Relaxed structures from a DFT study of interstitial Ni at the perfect screw dislocation in GaAs (F-43m)

They can include metastable forms and reference structures, such as a clean host or a free molecule. Learned potentials proposed many of the starting structures, and made any amorphous part.

The defect in the dipole's cell (As288Ga288Ni, charge -2), relaxed in r2SCAN:
577
Lattice="21.2493 -19.6576 2.0034 20.655 19.6576 -2.0062 0 0 16.0337" pbc="T T T"
Ga 30.11 10.243 -0.962
As 13.839 9.343 -0.761
As 27.779 9.463 -0.754
Ga 13.834 6.884 -0.691
As 25.467 6.181 -0.561
Ga 16.151 10.175 -0.604
Ga 23.122 10.264 -0.564
As 16.149 12.633 -0.569
Ga 25.432 13.567 -0.584
As 18.508 6.118 -0.512
Ga 20.815 6.963 -0.489
As 20.809 9.419 -0.531
As 23.115 12.719 -0.502
Ga 18.458 13.473 -0.474
Ga 18.533 3.663 -0.37
As 18.431 15.927 -0.328
Ga 20.733 16.78 -0.289
Ga 40.718 0.397 0.024
As 20.641 19.229 -0.025
Ga 5.726 0.473 0.104
As 25.691 -3.667 0.4
Ga 14.127 -2.959 0.384
As 5.682 2.924 0.385
Ga 35.981 3.615 0.437
Ga 28.001 -2.826 0.488
Ga 29.968 0.497 0.516
As 33.667 2.763 0.617
Ga 7.989 3.753 0.629
As 11.857 -3.867 0.747
As 7.992 6.205 0.731
As 30.407 -6.951 0.842
Ga 11.819 -6.283 0.794
Ga 31.283 6.964 0.905
Ga 10.329 6.939 1.049
As 10.336 9.401 0.975
As 31.292 9.42 0.993
As 9.465 -6.962 1.139
Ga 32.718 -6.154 1.192
As 28.939 6.248 1.211
Ga 12.668 10.168 1.2
As 32.705 -3.677 1.274
As 12.731 2.78 1.308
Ga 28.945 3.82 1.271
Ga 26.618 10.296 1.291
As 15.019 6.085 1.359
Ga 24.301 7.005 1.449
As 17.325 9.376 1.418
As 24.299 9.461 1.423
As 26.621 12.754 1.371
Ga 14.981 13.447 1.423
Ga 7.054 -2.763 1.538
Ga 15.034 3.623 1.504
As 21.991 6.159 1.523
Ga 17.33 6.918 1.468
Ga 19.636 10.216 1.475
As 19.627 12.671 1.524
Ga 21.938 13.516 1.528
As 4.744 -3.634 1.595
Ga 35.028 -2.926 1.579
As 26.656 2.901 1.59
As 10.702 -0.563 1.662
As 19.713 2.85 1.673
Ga 22.008 3.703 1.664
As 21.903 15.968 1.684
As 34.898 -0.478 1.914
Ga 12.952 0.356 1.875
Ga 26.581 0.434 1.94
As 17.533 -0.461 1.989
As 24.321 -0.401 2.011
Ga 2.261 0.435 2.014
Ga 19.806 0.4 1.954
Ga 37.22 0.372 2.011
As 6.912 -0.327 2.054
As 20.004 -16.81 2.292
Ga 22.31 -15.959 2.306
As 22.197 -3.698 2.298
Ga 17.578 -2.911 2.273
Ga 24.493 -2.842 2.338
As 22.285 -13.503 2.445
As 19.926 -6.995 2.449
As 15.285 -3.765 2.399
As 37.171 2.813 2.388
Ga 4.534 3.723 2.407
Ga 17.63 -12.745 2.494
Ga 24.599 -12.666 2.519
As 17.624 -10.289 2.549
As 24.594 -10.206 2.549
Ga 19.937 -9.45 2.496
Ga 15.289 -6.212 2.537
Ga 22.233 -6.151 2.451
As 15.313 -13.583 2.6
As 26.909 -6.903 2.61
As 29.261 -3.625 2.62
Ga 26.907 -9.359 2.68
Ga 10.636 -2.885 2.679
As 9.174 3.059 2.686
Ga 32.476 3.666 2.749
Ga 12.97 -9.472 2.766
As 12.978 -7.028 2.787
Ga 29.241 -6.099 2.785
As 32.475 6.126 2.842
Ga 9.018 0.649 2.948
Ga 29.966 0.658 3.045
Ga 30.115 10.282 3.048
As 11.523 6.115 3.115
As 33.923 -7.039 3.189
Ga 8.297 -6.074 3.208
Ga 11.536 3.648 3.209
Ga 31.569 -2.917 3.328
As 30.12 3.063 3.264
Ga 13.843 6.91 3.321
Ga 27.773 7.039 3.261
As 13.838 9.37 3.252
As 27.784 9.49 3.27
As 8.32 -3.608 3.389
As 25.464 6.198 3.45
Ga 16.154 10.187 3.405
Ga 23.123 10.259 3.446
As 16.149 12.644 3.44
Ga 25.432 13.561 3.42
As 18.509 6.115 3.498
Ga 20.817 6.959 3.52
As 20.81 9.416 3.479
As 23.117 12.713 3.506
Ga 18.46 13.482 3.536
As 36.224 -3.755 3.561
As 16.233 2.813 3.57
Ga 18.534 3.657 3.644
Ga 25.474 3.743 3.569
Ga 38.524 -2.908 3.698
Ga 3.553 -2.832 3.66
As 23.175 2.893 3.692
As 18.436 15.937 3.685
Ga 20.74 16.789 3.725
As 27.872 -0.332 3.939
Ga 16.326 0.371 3.933
As 14.042 -0.492 3.955
As 38.455 -0.456 3.953
As 3.385 -0.394 3.989
As 20.938 -0.425 4.005
Ga 23.202 0.444 3.983
Ga 33.907 0.377 4.049
Ga 40.747 0.398 4.012
As 20.65 19.238 3.997
Ga 5.661 0.429 4.077
As 23.474 -16.772 4.29
Ga 18.829 -16.002 4.33
As 18.737 -3.728 4.3
Ga 21.031 -2.875 4.27
As 31.674 -0.568 4.298
Ga 18.761 -6.181 4.444
As 25.69 -3.641 4.403
Ga 14.09 -2.928 4.379
As 5.717 2.903 4.386
As 18.804 -13.546 4.477
As 25.761 -13.477 4.53
Ga 21.118 -12.703 4.461
As 21.109 -10.246 4.503
Ga 23.424 -9.405 4.539
As 16.456 -7.021 4.535
As 23.413 -6.946 4.481
Ga 27.992 -2.775 4.465
Ga 35.991 3.64 4.455
Ga 14.148 -12.746 4.648
Ga 16.46 -9.471 4.569
Ga 25.726 -6.102 4.571
As 33.685 2.793 4.636
Ga 28.071 -12.642 4.707
As 14.146 -10.297 4.726
As 28.072 -10.192 4.71
As 11.765 -3.646 4.734
Ga 8.013 3.823 4.681
As 30.411 -6.973 4.849
Ga 11.778 -6.115 4.787
As 7.987 6.251 4.751
Ga 30.405 -9.43 4.932
Ga 31.282 6.973 4.91
As 10.339 9.401 4.986
As 31.29 9.43 4.996
Ga 10.337 6.938 5.063
As 9.464 -6.916 5.156
Ga 32.763 -6.301 5.184
As 32.806 -3.881 5.249
As 28.948 6.224 5.232
Ga 12.668 10.163 5.236
As 12.733 2.745 5.305
Ga 28.924 3.778 5.324
Ga 26.609 10.322 5.303
Ga 9.099 0.473 5.443
As 15.018 6.079 5.365
As 17.326 9.378 5.424
As 24.298 9.461 5.436
As 26.617 12.772 5.387
Ga 14.984 13.439 5.442
Ga 7.072 -2.795 5.535
Ga 15.02 3.613 5.512
As 21.987 6.16 5.537
Ga 17.326 6.918 5.476
Ga 24.297 7.004 5.465
Ga 19.638 10.219 5.482
As 19.633 12.676 5.531
Ga 21.946 13.524 5.535
As 4.754 -3.649 5.599
Ga 35.075 -2.957 5.58
As 26.631 2.939 5.592
As 19.71 2.849 5.69
Ga 22.01 3.704 5.68
As 21.923 15.978 5.691
As 35.135 -0.505 5.93
Ga 12.808 0.282 5.896
Ga 26.673 0.496 5.885
As 17.497 -0.455 5.987
As 6.873 -0.377 6.004
As 24.397 -0.381 6.001
Ga 19.781 0.399 5.972
Ga 37.379 0.376 6.019
Ga 2.297 0.43 6.058
As 20.008 -16.811 6.3
Ga 22.314 -15.966 6.316
As 22.206 -3.685 6.31
Ga 17.557 -2.904 6.276
Ga 24.504 -2.826 6.35
As 15.262 -3.749 6.396
As 37.197 2.812 6.388
Ga 4.55 3.711 6.391
As 22.29 -13.51 6.455
Ga 17.635 -12.732 6.505
Ga 24.604 -12.673 6.532
Ga 19.94 -9.438 6.507
As 19.929 -6.983 6.46
Ga 15.279 -6.196 6.538
Ga 22.238 -6.141 6.462
As 15.319 -13.562 6.614
As 17.627 -10.277 6.56
As 24.591 -10.215 6.559
As 26.898 -6.932 6.614
As 29.218 -3.665 6.591
As 9.164 2.801 6.614
Ga 12.963 -9.447 6.748
Ga 26.908 -9.391 6.69
As 12.96 -6.997 6.746
Ga 29.221 -6.126 6.782
Ga 32.444 3.66 6.761
As 32.462 6.123 6.847
Ga 10.654 -2.816 6.863
As 31.65 -0.593 6.856
As 10.751 -0.404 6.888
Ga 31.555 -3.026 7.127
As 11.506 6.062 7.12
Ga 30.111 10.278 7.056
As 33.923 -7.045 7.241
Ga 8.29 -6.042 7.233
Ga 11.466 3.576 7.17
As 30.107 2.95 7.273
Ga 13.826 6.872 7.328
Ga 27.764 7.064 7.252
As 13.838 9.333 7.264
As 27.777 9.502 7.27
As 8.317 -3.587 7.433
Ga 16.149 10.172 7.415
Ga 25.439 13.577 7.438
As 18.503 6.117 7.507
As 25.468 6.194 7.463
Ga 20.812 6.963 7.531
As 20.81 9.42 7.489
Ga 23.124 10.268 7.454
As 16.15 12.63 7.452
As 23.12 12.724 7.518
Ga 18.459 13.474 7.544
As 36.223 -3.764 7.59
As 16.22 2.801 7.583
Ga 25.486 3.738 7.612
Ga 38.521 -2.912 7.714
Ga 3.581 -2.825 7.671
As 23.185 2.891 7.709
Ga 18.514 3.659 7.652
As 18.437 15.928 7.693
Ga 20.741 16.782 7.727
Ga 33.801 0.331 7.852
As 14.085 -0.496 7.981
As 38.462 -0.464 8.01
As 3.519 -0.38 8.007
As 20.966 -0.415 8.018
As 27.741 -0.409 7.959
Ga 16.339 0.351 7.968
Ga 23.27 0.442 7.997
Ga 40.743 0.397 8.04
As 20.665 19.232 7.99
Ga 5.852 0.462 8.147
Ga 29.913 0.618 8.057
As 23.484 -16.774 8.302
Ga 18.842 -15.991 8.34
As 18.731 -3.715 8.306
Ga 21.032 -2.866 8.281
As 25.691 -3.66 8.411
Ga 14.087 -2.926 8.402
As 5.707 2.907 8.403
Ga 35.98 3.611 8.444
As 18.812 -13.539 8.483
As 25.772 -13.486 8.542
Ga 21.123 -12.7 8.466
As 21.11 -10.245 8.509
Ga 23.423 -9.408 8.548
As 16.444 -7.008 8.542
As 23.41 -6.952 8.488
Ga 18.755 -6.17 8.453
Ga 28.005 -2.832 8.491
Ga 16.452 -9.461 8.577
Ga 25.722 -6.116 8.577
As 33.666 2.741 8.608
Ga 8.044 3.639 8.622
Ga 14.136 -12.732 8.655
Ga 28.085 -12.654 8.749
As 14.13 -10.273 8.727
As 28.078 -10.199 8.734
Ga 11.811 -6.195 8.804
As 11.81 -3.782 8.793
As 8.019 6.125 8.751
Ga 30.41 -9.427 8.942
As 30.402 -6.962 8.852
Ga 31.296 6.984 8.92
As 10.335 9.386 8.991
As 31.297 9.436 9.004
Ga 10.336 6.917 9.06
As 9.468 -6.931 9.159
Ga 32.722 -6.189 9.182
As 32.726 -3.72 9.226
As 28.946 6.296 9.223
Ga 12.66 10.171 9.219
As 12.687 2.721 9.319
Ga 28.97 3.884 9.294
Ga 26.608 10.288 9.323
As 15.002 6.064 9.378
As 17.317 9.368 9.437
As 24.29 9.454 9.445
As 26.609 12.74 9.399
Ga 14.972 13.449 9.439
Ga 14.982 3.592 9.516
As 21.984 6.154 9.544
Ga 17.312 6.906 9.485
Ga 24.293 7.002 9.472
Ga 19.629 10.212 9.492
As 19.622 12.668 9.543
Ga 21.933 13.515 9.544
As 4.775 -3.625 9.623
Ga 35.038 -2.928 9.58
Ga 7.095 -2.731 9.583
As 26.698 2.934 9.611
As 19.7 2.845 9.693
Ga 22 3.698 9.687
As 21.901 15.966 9.703
As 10.557 -0.682 9.882
As 34.906 -0.484 9.904
Ga 12.778 0.259 9.902
As 17.486 -0.458 10.024
Ga 2.299 0.428 10.019
Ga 19.776 0.396 9.987
Ga 37.226 0.369 10.007
Ga 26.752 0.479 9.996
As 24.452 -0.377 10.06
As 7.017 -0.303 10.156
As 20.012 -16.81 10.31
Ga 22.32 -15.961 10.325
As 22.221 -3.682 10.315
Ga 17.56 -2.905 10.296
As 15.264 -3.747 10.417
Ga 24.528 -2.829 10.369
As 37.165 2.81 10.399
Ga 4.554 3.715 10.424
As 22.288 -13.506 10.462
Ga 17.629 -12.741 10.508
Ga 24.604 -12.675 10.535
Ga 19.938 -9.441 10.511
As 19.931 -6.984 10.462
Ga 22.241 -6.138 10.468
Ga 30.246 0.721 10.524
As 15.311 -13.58 10.607
As 17.624 -10.283 10.561
As 24.594 -10.215 10.565
As 26.903 -6.919 10.623
Ga 15.279 -6.193 10.56
As 29.234 -3.652 10.623
Ga 26.907 -9.375 10.696
Ga 32.5 3.672 10.748
Ga 12.971 -9.449 10.778
As 12.966 -7.006 10.792
Ga 29.23 -6.117 10.796
As 9.179 2.968 10.763
Ga 10.643 -2.852 10.873
As 32.488 6.129 10.85
As 11.521 6.097 11.138
Ga 30.112 10.251 11.069
As 33.909 -7.03 11.21
Ga 8.28 -6.087 11.235
Ga 31.553 -2.972 11.222
As 30.158 3.04 11.228
Ga 11.516 3.623 11.214
Ga 9.17 0.581 11.321
Ga 13.834 6.907 11.337
Ga 27.78 7.011 11.297
As 13.828 9.373 11.272
As 27.782 9.463 11.296
As 8.31 -3.641 11.445
Ga 16.146 10.186 11.421
Ga 25.42 13.551 11.438
As 18.494 6.103 11.513
As 25.464 6.19 11.469
Ga 20.803 6.952 11.536
As 20.801 9.408 11.495
Ga 23.114 10.252 11.464
As 16.138 12.644 11.458
As 23.106 12.706 11.524
As 36.208 -3.752 11.58
As 16.2 2.79 11.584
Ga 25.485 3.737 11.591
Ga 18.449 13.481 11.552
Ga 38.511 -2.907 11.711
Ga 3.553 -2.834 11.672
As 23.184 2.887 11.707
Ga 18.505 3.644 11.658
As 18.419 15.937 11.701
Ga 20.723 16.787 11.737
As 31.7 -0.609 11.859
As 13.934 -0.505 12.037
As 38.434 -0.456 11.967
As 3.384 -0.396 12.017
As 20.968 -0.425 12.01
Ga 16.247 0.345 11.977
Ga 23.247 0.438 11.997
Ga 40.732 0.397 12.017
As 20.616 19.236 12.009
As 28.144 -0.317 12.089
Ga 5.664 0.426 12.093
Ga 33.897 0.374 12.063
As 23.49 -16.778 12.305
Ga 18.825 -16.003 12.342
As 18.745 -3.728 12.311
Ga 21.041 -2.875 12.284
As 25.73 -3.633 12.424
Ga 14.086 -2.932 12.423
As 5.714 2.899 12.421
As 18.802 -13.546 12.49
As 25.768 -13.484 12.545
Ga 21.117 -12.702 12.473
As 21.109 -10.244 12.515
As 16.458 -7.02 12.546
As 23.421 -6.942 12.495
Ga 18.765 -6.179 12.46
Ga 28.051 -2.77 12.524
Ga 35.978 3.628 12.472
Ga 16.463 -9.47 12.584
Ga 23.425 -9.402 12.551
Ga 25.736 -6.095 12.586
Ga 14.156 -12.744 12.658
Ga 28.087 -12.67 12.709
As 14.15 -10.297 12.732
As 28.079 -10.212 12.72
As 33.668 2.783 12.655
Ga 8.008 3.828 12.697
Ga 11.78 -6.192 12.838
As 11.79 -3.748 12.819
As 7.986 6.254 12.776
Ga 30.405 -9.43 12.943
As 30.407 -6.971 12.865
Ga 31.282 6.938 12.929
As 10.337 9.409 13.003
As 31.289 9.395 13.013
Ga 10.336 6.945 13.073
As 9.452 -6.954 13.173
Ga 32.749 -6.255 13.2
As 32.756 -3.828 13.248
As 28.966 6.133 13.247
Ga 12.66 10.188 13.252
Ga 26.603 10.294 13.322
Ni 30.188 -0.033 13.406
As 12.704 2.722 13.359
Ga 28.958 3.656 13.368
As 15.005 6.063 13.382
As 17.318 9.37 13.439
As 26.601 12.743 13.403
Ga 7.053 -2.824 13.54
Ga 15.009 3.591 13.533
As 21.982 6.155 13.549
Ga 17.317 6.907 13.492
Ga 24.292 6.994 13.481
As 24.29 9.449 13.452
Ga 19.63 10.213 13.498
As 19.623 12.67 13.546
Ga 14.973 13.45 13.46
Ga 21.935 13.517 13.55
As 4.733 -3.657 13.623
Ga 35.04 -2.948 13.592
As 26.633 2.91 13.611
As 19.706 2.845 13.693
Ga 22.006 3.701 13.686
As 21.902 15.972 13.705
Ga 8.979 0.594 13.816
Ga 26.726 0.471 13.932
As 17.508 -0.471 13.979
As 35.075 -0.501 13.976
As 24.432 -0.393 14.022
Ga 19.784 0.394 13.962
Ga 37.335 0.365 14.037
As 6.784 -0.406 14.08
Ga 12.833 0.297 14.087
Ga 2.255 0.435 14.06
As 20.004 -16.813 14.311
Ga 22.312 -15.967 14.323
As 22.216 -3.69 14.322
Ga 17.573 -2.916 14.294
As 15.281 -3.772 14.411
Ga 24.519 -2.838 14.364
As 37.185 2.806 14.407
Ga 4.534 3.727 14.406
As 22.287 -13.51 14.466
Ga 17.631 -12.74 14.521
Ga 24.601 -12.67 14.539
Ga 19.94 -9.444 14.521
As 19.933 -6.989 14.473
Ga 22.243 -6.145 14.476
As 15.315 -13.572 14.628
As 17.627 -10.285 14.573
As 24.59 -10.214 14.57
As 26.9 -6.932 14.627
Ga 15.286 -6.221 14.559
As 29.232 -3.671 14.636
Ga 26.908 -9.389 14.692
As 9.148 2.909 14.714
Ga 12.971 -9.498 14.773
As 12.977 -7.057 14.777
Ga 29.223 -6.125 14.805
Ga 32.407 3.623 14.802
Ga 10.621 -3.011 14.893
As 32.453 6.092 14.871
As 10.688 -0.578 15.106
As 31.593 -0.554 15.131
As 11.506 6.093 15.143
Ga 8.274 -6.104 15.244
Ga 31.556 -2.974 15.178
Ga 11.481 3.623 15.212
As 33.905 -7.012 15.264
As 30.112 2.784 15.345
Ga 27.777 7.014 15.259
As 8.274 -3.651 15.443
As 36.199 -3.754 15.606
As 16.239 2.806 15.597
Ga 25.479 3.727 15.626
Ga 38.502 -2.91 15.732
Ga 3.552 -2.826 15.681
As 23.175 2.887 15.713
Ga 33.758 0.357 15.931
As 14.174 -0.515 16.023
As 38.434 -0.463 16.031
As 3.432 -0.382 16.024
As 20.949 -0.426 16.003
As 27.764 -0.405 16.04
Ga 16.417 0.366 15.969
Ga 23.232 0.436 15.974
As 23.471 -16.77 16.315
As 18.739 -3.731 16.319
Ga 21.034 -2.875 16.288
Ga 18.833 -15.998 16.353
As 18.808 -13.544 16.499
Ga 21.12 -12.704 16.48
As 21.109 -10.249 16.525
As 23.41 -6.955 16.506
Ga 18.76 -6.185 16.468
As 25.761 -13.471 16.555
Ga 16.452 -9.483 16.594
Ga 23.422 -9.41 16.562
As 16.452 -7.029 16.558
Ga 25.722 -6.119 16.593
Ga 14.13 -12.763 16.677
As 28.073 -10.171 16.743
Ga 28.066 -12.618 16.751
As 14.132 -10.306 16.753
Ga 30.411 -9.414 16.959
